{"formula": "La3Al2In4", "sg": "C2/m", "xc": "DFT (PBEsol)", "mean first-shell distance at the La site [Å]": 3.410}